Calculated properties

Within HSE06 on r2SCAN geometries, an O atom (bonded to 2 Ga and 1 Zn; 3.30 Å from the defect) at an O vacancy (charge +2; the missing O was bonded to 1 In, 1 Ga and 1 Zn; nearest metals Zn at 2.4 Å, Ga at 2.8 Å, In at 2.9 Å, Ga at 3.1 Å and Ga at 3.2 Å) in amorphous mixed oxide of indium, gallium and zinc in the atomic proportions 1:2:1 (remark: such values missed their lab check; a learned potential made the glass) is found to have a quadrupole coupling C_Q of ¹⁷O of 4.56 MHz.

Within HSE06 on r2SCAN+rVV10 geometries, Sn:HfO₂ in the non-polar Pbcn phase, 6.25% Sn on cation sites (clamped to the polar phase's (001) plane at 0% biaxial strain, in its own lowest orientation, one quasi-random Hf30Sn2O64 cell) (remark: not checked against measurements) is found to have a highest filled level relative to the polar Pca21 film's (aligned at the anions) of -0.30 eV and a lowest empty level relative to the polar Pca21 film's (aligned at the anions) of 0.04 eV.